Simulation summary

a-HfO2 with a surface OH coverage of 6.7 per nm², reaction [C6H5FN]* + HfCl4 → Cl* + [C6H5FN]HfCl3 at a full inhibitor layer of FC6H4NH2 (bound by FC6H4NH2 + OH* → C6H5NF* + H2O; 3.3 per nm²), cell footprint 1.19 nm²
functional: optB88-vdW//r2SCAN+rVV10
remark: not checked against measurements; in the adsorbed product the ligand only bridges to the surface; one patch of a glass that a learned potential made
energy of the adsorbed products relative to the separated reactants: -0.59 eV

Ru(0001) with a (2×2) overlayer of 0.25 ML O in hcp hollow sites, HfCl4 adsorbed on a full inhibitor layer of aniline (bound by aniline → C6H6N* + ½ H2; 4.0 per nm²), A = 1.76 nm², P = 10 Pa
functional: transition-state theory on optB88-vdW//r2SCAN+rVV10
remark: not checked against measurements; with estimated vibrations
log10 θ_mol,eq (fractional, non-reactive) at 250 °C: -8.6